First-principles data

Compound; Functional; Remark; Computed insulator gap [eV]
a-Sc0.9P0.1O1.6/GaN stack; dielectric-dependent PBE0; a learned potential made the glass; 6.356
a-Ga0.6Zr0.4O1.46N0.16/monolayer WSe2 stack; dielectric-dependent PBE0; "a learned potential made the glass; this method failed its lab check"; 4.879
a-Mg0.8Sn0.2O1.2/GaN stack; dielectric-dependent PBE0; a learned potential made the glass; 4.818
a-Ti0.9Nd0.1O1.95/InGaAs2 stack; dielectric-dependent PBE0; "a learned potential made the glass; this method failed its lab check; 4f levels left out"; 4.538